Computed values

According to r2SCAN, static, by perturbation theory, tetragonal ZnI2 in P-4m2 has a powder-averaged static SHG coefficient of 6.54 pm/V and a largest zero-frequency second-harmonic coefficient d for co-polarized fields of 8.94 pm/V. At the r2SCAN, static, by perturbation theory level, orthorhombic KNbO3 shows a powder-averaged static SHG coefficient of 14.68 pm/V and a largest zero-frequency second-harmonic coefficient d for co-polarized fields of 20.21 pm/V. According to r2SCAN, static, by perturbation theory, orthorhombic perovskite RbNbO3 has a powder-averaged static SHG coefficient of 13.27 pm/V and a largest zero-frequency second-harmonic coefficient d for co-polarized fields of 16.75 pm/V. According to r2SCAN, static, by perturbation theory, hexagonal RbSr(CO3)F in P-6m2 has a powder-averaged static SHG coefficient of 1.38 pm/V and a largest zero-frequency second-harmonic coefficient d for co-polarized fields of 2.00 pm/V. According to r2SCAN, static, by perturbation theory, triclinic Li4Ga2Si2O9 in P1 has a powder-averaged static SHG coefficient of 0.25 pm/V and a largest zero-frequency second-harmonic coefficient d for co-polarized fields of 0.50 pm/V. At the r2SCAN, static, by perturbation theory level, rhombohedral Bi2Ti3Sb2O12 in R3 shows a powder-averaged static SHG coefficient of 11.11 pm/V and a largest zero-frequency second-harmonic coefficient d for co-polarized fields of 15.78 pm/V. At the r2SCAN, static, by perturbation theory level, monoclinic Li4Zn7Sn3P10 in C2 shows a powder-averaged static SHG coefficient of 75.15 pm/V and a largest zero-frequency second-harmonic coefficient d for co-polarized fields of 104.90 pm/V. At the r2SCAN, static, by perturbation theory level, rhombohedral CaMgTi2O6 in R3 shows a powder-averaged static SHG coefficient of 11.93 pm/V and a largest zero-frequency second-harmonic coefficient d for co-polarized fields of 21.94 pm/V. According to r2SCAN, static, by perturbation theory, tetragonal LiGeBO4 in I-4 has a powder-averaged static SHG coefficient of 1.57 pm/V and a largest zero-frequency second-harmonic coefficient d for co-polarized fields of 2.14 pm/V. According to r2SCAN, static, by perturbation theory, rhombohedral ScWO3F3 in R3 has a powder-averaged static SHG coefficient of 4.51 pm/V and a largest zero-frequency second-harmonic coefficient d for co-polarized fields of 6.45 pm/V. At the r2SCAN, static, by perturbation theory level, tetragonal LaAcO2F2 in P-4m2 shows a powder-averaged static SHG coefficient of 4.67 pm/V and a largest zero-frequency second-harmonic coefficient d for co-polarized fields of 6.38 pm/V. According to r2SCAN, static, by perturbation theory, trigonal Rb3Nb3O6(BO3)2 in P31m has a powder-averaged static SHG coefficient of 8.77 pm/V and a largest zero-frequency second-harmonic coefficient d for co-polarized fields of 15.42 pm/V.